DFT results

HSE06 hybrid DFT run on zinc-blende GaAs (F-43m), O on As's site next to Te on As's site, charge +1, spin 1/2, about C1 symmetry, nucleus: As with 4 Ga at 2.44 to 2.46 Å, 2.46 Å from the atom with the most spin (remark: this charge is never the stable one; the isotropic part lacks core polarization; in a test radical the isotropic part was over 25% off the all-electron value) finished: isotropic ⁷⁵As hyperfine coupling a = 84.3 MHz, axial ⁷⁵As hyperfine coupling b (A∥ = a + 2b) = 14.8 MHz